MgLu3Rh3Zn2 (Amm2, #38) by DFT (PBEsol) -> volume 18.1 A^3/atom
CuSiF6 (P-1, #2), substitutional O impurity at the F site (O_F) (site 1 of 3), 4.17% O doping by DFT (r2SCAN) (remark: doubtful: the cell isn't fully relaxed) -> net magnetic moment of the simulation cell (spin only) 5 Bohr magnetons, maximum spin magnetic moment on a single atom 0.836 Bohr magnetons